Simulation summary

monoclinic IrBiSe(100) in P2_1/c, 12.7 Å thick; r2SCAN; E_surf 0.86 J m-2
BaTlO6I in P312, F substituting for O, 1 in 18; HSE06; calculated largest energy gap near the Fermi level 1.497 eV; calculated energy separation between the highest filled and lowest empty states 1.497 eV; total magnetization of the cell 1 μ_B; max. atomic spin moment ms 0.229 μ_B
rhombohedral Ag3Al4(11-20) in R-3m, 5.9 Å thick; PBEsol (remark: doubtful: the cells may differ in a second way, such as a distortion that only some of them made, so their differences needn't come from the stated change); E_surf 1.04 J m-2
MgHgZn2Se4 in I-42m; PBEsol; V/N 24.8 Å3/atom
HfSn2GeO8 in P-4m2, neutral O vacancy (next to 1 Ge and 2 Sn), 24-atom cell, from the pure elements; r2SCAN; formation energy E_f 4.41 eV
monoclinic W2Mo3S2Se8 in Cm; r2SCAN+D3(BJ)-ATM; V/N 20.3 Å3/atom
hexagonal SrZn2 in P6_3/mmc, Al_Zn (6-fold site), 1 in every 24 substituted; r2SCAN; substitution energy -0.28 eV
hexagonal Ba3RhC3N3 in P6_3/m, Al_C, 1 in every 12 substituted; r2SCAN; max. atomic spin moment ms 0.031 μ_B
monoclinic InRhBr6 in C2, isolated sheet, 2-layer slab; optB86b-vdW; E_vac − E_VBM 6.57 eV
tetragonal MnFe3PtNi3(110) in P4mm, 5.5 Å thick; WC; density of electronic states g(E) within roughly 0.2 eV on either side of the Fermi level 0.901 states/eV per atom; spin polarization near the Fermi level -56.99 %; max. atomic spin moment ms 4.093 μ_B
trigonal Cd2Zn6S5Se3 in P3m1, neutral Vac_S (site 3 of 5), 48-atom simulation cell, with respect to the elemental phases; r2SCAN; formation energy E_f 4.23 eV
cubic ScN, Re_Sc, 1 in every 16 substituted; HSE06; calculated energy separation between the highest filled and lowest empty states 0.000 eV; total magnetization of the cell 2 μ_B; max. atomic spin moment ms 1.736 μ_B
monoclinic NaHf2VF11 in C2/m, Cl_F (site 1 of 5), 1 in every 22 substituted; PBEsol; total magnetization of the cell 6 μ_B; max. atomic spin moment ms 2.336 μ_B
hexagonal MnFeSi(10-10) in P-62m, 16.4 Å thick; HSEsol; net magnetic moment μ 1.83 μB/atom
tetragonal AcZnPO(100) in P4/nmm, 6.1 Å thick; HISS; E_vac − E_VBM 4.25 eV
α-TcCl3, Ru_Tc, 1 in every 6 substituted; LDA (remark: doubtful: it includes the strain energy of another functional's geometry); substitution energy 1.38 eV
orthorhombic CaAg2TeSe4(110) in Imma, 11.3 Å thick; r2SCAN; E_vac − E_VBM 4.90 eV
orthorhombic La5PAs4 in Immm; PBEsol; V/N 28.1 Å3/atom
geikielite (MgTiO3) in R-3, Cu_Ti, x_Cu = 25%; PBEsol; total magnetization of the cell 1 μ_B; max. atomic spin moment ms 0.429 μ_B
hexagonal TaNbInC in P-6m2, Zr_Ta, 1 in every 8 substituted; r2SCAN; density of electronic states g(E) within roughly 0.4 eV on either side of the Fermi level 0.401 states/eV per atom
orthorhombic Cd3ZnSTeSe2 in Amm2; HSE06; effective mass of electrons 0.12 mₑ
ZrSn2Se6 in R-3, sheet, 2 layers; HSE06+D3; calculated minimum direct band gap 1.238 eV
orthorhombic Mg8AuAl2 in Immm; BEEF-vdW; heat of formation -0.09 eV/atom
half-Heusler LuPtSb, As_Sb, 1 in every 8 substituted; r2SCAN+SOC; substitution energy 0.35 eV